Calculated properties

r2SCAN predicts that a Zn atom (bonded to 5 O; 3.70 Å from the defect) at interstitial H (charge +1; as a hydroxyl; nearest metals In at 2.5 Å, Ga at 2.5 Å, Zn at 2.9 Å, In at 2.9 Å and In at 3.1 Å) in amorphous oxide with a metal composition of In:Ga:Zn = 5:1:3 (remark: such values missed their lab check; a learned potential made the glass; includes a lasting rearrangement of the glass) has a ⁶⁷Zn quadrupole coupling constant (C_Q) of 10.7 MHz and a η (EFG) of 0.52.
LAK on r²SCAN geometries gives an O atom (bonded to 1 In and 3 Zn; 3.60 Å from the defect) at interstitial H (charge +1; as a hydroxyl; nearest metals Zn at 2.2 Å, Zn at 2.3 Å, Zn at 2.5 Å, Zn at 2.8 Å and Zn at 2.9 Å) in amorphous In-Zn mixed oxide with a molar In-to-Zn ratio of 1:5 (remark: such values missed their lab check; a learned potential made the glass) a ¹⁷O NMR quadrupolar coupling parameter C_Q of 1.47 MHz.
r²SCAN with semicore states gives an In atom (bonded to 6 O at 2.09 to 2.62 Å) in amorphous In-Ga mixed oxide with a molar In-to-Ga ratio of 1:2 (defect-free, melt-quenched sample 3) (remark: such values missed their lab check, which had only other elements; a learned potential made the glass) a quadrupole coupling constant C_Q of ¹¹⁵In of 300 MHz.
ωB97M-V/SMD//B3LYP-D4 gives the aqueous oxidation of the Si-Si bond of SiH2-SiH2 in the ring SiH2(SiH2)5 (a cluster model of amorphous silicon) by H2O2 (multistep oxidation in 1 M etchant with 3 extra explicit solvent waters) (remark: this method missed its lab check; in ωB97M-V/SMD it lies below a neighboring minimum, so is no barrier from that side) a relative Gibbs free energy of TS1 (Si-O bond forming and 2 H transfers, 25 °C, separated reactants set to zero) of 105.4 kJ mol⁻¹.
rev-vdW-DF2 predicts that adsorbed SiCl3OCH(CH2N(CH3)2)(CH3) on Ni/Si-terminated (010) NiSi (b < a < c) (remark: the surface itself rearranges) has a ZPE change on adsorption of 0.04 eV, a q_ads (Bader) of -0.08 e, an adsorbate-induced work function change, one adsorbate per 1.73 nm² of -0.77 eV and a harmonic ν_max of the adsorbate of 3047 1/cm.
r²SCAN+rVV10//rev-vdW-DF2 predicts that the reaction Rh(cod)(Cp)* → Rh(Cp)* + cod* on Rh(211) precovered with 1.1 (Cp) per nm² (1.78 nm² cell, cod: 1,5-cyclooctadiene) (remark: the same calculation in rev-vdW-DF2 missed its lab check on clean surfaces' barriers; an adsorbate's ring lies on the surface, and has nearly left its metal; DFT didn't follow the whole path; the slab's lower magnetic state isn't used) has a forward activation barrier from the adsorbed reactant of 0.71 eV.
RPBE//r²SCAN+rVV10 predicts that the etch step (*N)2(*NH)Si(CH3) + HF(g) + H2O(g) → (*N)2SiF(CH3)···*NH2 + H2O(g) (HF adding across the Si-N back bond (to *NH), with H2O as the proton's relay) on NH2/NH-terminated β-Si3N4(0001) (6.0 NH2/nm², 6.0 NH/nm²) (1.50 nm² slab model) (remark: not checked against measurements; a better way to the gas may need less) has a desorption energy of the gas-phase product of 0.19 eV.
r2SCAN predicts that interfacial Zr in the Rh(111)/Al2O3(0001) coincidence interface (alpha polymorph of Al2O3, Al-terminated) (Rh-site substitutional solute 3.2 Å off the interface plane, 1 solute per 0.75 nm², 3:1 surface-cell ratio, 30° in-plane rotation, Al2O3 under -2.2% and -2.2% strain) (remark: not checked against measurements; an idealized interface, with no sites tried inside the Al2O3; the cell's two interfaces act on each other across the thin layer; a lower structure may exist; a lower, rearranged form isn't counted; the host has moments that may be an artifact) has a solute segregation energy, referenced to a substitutional site in bulk Rh (negative values favour segregation) of -0.31 eV.